Computed values

AM05 predicts that PdCs2H4 in I4/mmm, tetragonal has a volume per atom of 25 Å³ per atom. HSE06 hybrid DFT predicts that AlBa4 in I4/m, tetragonal has a volume per atom of 53 Å³ per atom. HSE06 hybrid DFT gives Ni3CoMn4 in Fmm2, orthorhombic (remark: not the ground state; doubtful) a volume per atom of 10 Å³ per atom. DFT (PBEsol) gives Nb2NaScO7 in C2, monoclinic a volume per atom of 14 Å³ per atom. r2SCAN meta-GGA predicts that Au2PdNi3Ta2 in C222, orthorhombic has a volume per atom of 14 Å³ per atom. PET-OMat-S (machine-learned potential) predicts that W2ZnCaO8 in I-4, tetragonal has a volume per atom of 12 Å³ per atom. TM gives barium metatantalate (BaTa2O6) in P-31m, trigonal a volume per atom of 16 Å³ per atom. BEEF-vdW gives Au4Ta in I4/m, tetragonal a volume per atom of 18 Å³ per atom. HSE06 hybrid DFT predicts that Co2La2O5 in C2/c, monoclinic has a volume per atom of 13 Å³ per atom. HSE06 hybrid DFT predicts that RbICl in Cmcm has a volume per atom of 48 Å³ per atom. HSEsol+SOC predicts that Sc6S5 in C2/m has a volume per atom of 18 Å³ per atom. DFT (PBEsol) predicts that SnCuPt4 in C2/m, monoclinic has a volume per atom of 15 Å³ per atom. r2SCAN meta-GGA predicts that AuRbK2Br2 in Imm2, orthorhombic has a volume per atom of 38 Å³ per atom. PET-OMAD-S (machine-learned potential) gives CuLi2SbS4 in Pc, monoclinic a volume per atom of 21 Å³ per atom. N12 predicts that In2CuAgTeS3 in Cm, monoclinic has a volume per atom of 24 Å³ per atom. HSE06 hybrid DFT gives Zn4P2BrCl in I-4, tetragonal a volume per atom of 23 Å³ per atom.